Computed values

* H₂O₂-mediated cleavage of the Zr–N bond in aqueous solution (O–O bond preserved, oxidised zirconium nitride surface modelled as a Zr(OH)₃-NHZr(OH)₃ cluster), 3 further explicit waters, etchant at 1 mol/L, a path on which the metal first binds the new group: PBE0-D3(BJ)/SMD//B3LYP-D4 (remark: this method missed its lab check; the metal has fewer neighbors than in many solids, so may react far more easily than its film; the metal may hold too few waters; ωB97M-V's barriers on metals are below measured ones; forms with a further bridge, which can be much lower, were left out) Gibbs energy of activation at 25 °C taken as the largest increase from the reactants or any preceding minimum 53.1 kJ mol⁻¹, common logarithm of the transition-state theory (TST) rate per bond per second in 1 molar etchant at 25 °C 3.5
* the reaction CH3CO* → CH3C* + O* on Al/Cu-terminated η2-CuAl(001) (axes b < c < a): rev-vdW-DF2 (remark: this method missed its lab check) barrier height from the adsorbed reactant to the transition state 0.78 eV
* zinc-blende AlP, substitutional Ru on the Al site (Ru_Al), charge +1, no free-carrier scattering, 1e20 defects/cm³: r2SCAN + T-matrix and Boltzmann transport (remark: this method missed its lab check on dopants that give free carriers; the defect's scattering is probably a little low) lattice thermal conductivity at 300 K with a boundary scattering length of 20 nm 10.9 W/m·K, lattice thermal conductivity at 300 K with a boundary scattering length of 100 nm 21.3 W/m·K, lattice thermal conductivity at 300 K with a boundary scattering length of 1000 nm 34.3 W/m·K
* gas-phase [Cu(iPr-amd)] + NH₂ ⟶ [Cu(CH₃CH(CH₃)NC(CH₃)NC(CH₃)CH₃)] + NH₃, iPr-amd: N,N'-diisopropylacetamidinate: ωB97X-D3(BJ) length of the reacting C–H bond in the first reactant 1.11 Å, Mayer's bond order for the reacting carbon-hydrogen bond in the first-listed reactant 0.90, Hirshfeld partial charge on the Cu atom of the first reactant 0.36 e, partial charge on the reacting carbon atom of the first reactant (Hirshfeld) -0.01 e
* unsaturated bond on a Si atom bonded to three O atoms, close to the interface of SiO₂ on Si₀.₅Ge₀.₅(001) strained to match Si, 3.6 Å into the amorphous SiO2 from interface 2, total charge 0, reaction: Si-H + NH3 → Si-NH2 + H2: r2SCAN + harmonic transition-state theory (remark: one path at one site in one model; the products have a lower arrangement; only H's modes are counted; no tunnelling; not checked against measurements) reverse H/D kinetic isotope effect at 125 °C 1.8, reverse H/D kinetic isotope effect at 400 °C 1.9
* gaseous TiCl3(OtBu), name: (tert-butoxo)trichlorotitanium: binary-encounter-Bethe (BEB) theory on Hartree-Fock orbitals with an ωB97M-V threshold (remark: not checked against measurements) k_ion (Maxwellian electrons, kBT = 2 eV) 2.8e-16 m³/s, k_ion (Maxwellian electrons, kBT = 3 eV) 3e-15 m³/s
* a Si dangling bond (backed by two O and one Si) with added CH3 near the interface of SiO2 on Si(110), 1.4 Å into the amorphous SiO2 from interface 1: HSE06 (remark: one site in one model; the site was built around H, so may be tight; a lower structure may be missing; not checked against measurements) Eb (positive if bound) relative to an isolated CH₃ radical at fixed charge 0 3.18 eV, binding energy of CH₃ (positive for bound) referenced to the free CH₃ radical, EF at the valence-band maximum of Si 2.57 eV, binding energy (positive if bound) relative to a free CH₃ radical, Fermi level at mid-gap of Si 3.13 eV, CH₃ binding energy vs. the free radical, positive when bound, EF at the Si CBM 3.18 eV
* amorphous indium-zinc oxide (2:1 In:Zn), In atom (with a share of the trapped electrons; neighbours O at 2.07, 2.16, 2.23 and 2.24 Å; nearest metal In at 2.91 Å; 1.88 Å from the defect) at an O vacancy with one H 2.5 Å away (charge -1; as H on metal; the missing O was bonded to 4 In; the metals nearest to the vacant site are In at 1.6 Å, In at 1.9 Å, In at 2.4 Å, In at 2.6 Å and Zn at 3.6 Å): r2SCAN ΔSCF (remark: not checked against measurements; a learned potential made the glass; it may ionize in a larger cell; metals trap two of the electrons, and in HSE06 such forms are almost never as stable as charge +1; without the cell's charged background, about 0.2 eV higher per unit of positive charge) EB(In 3d) − ⟨EB(In 3d, defect-free film)⟩ -0.36 eV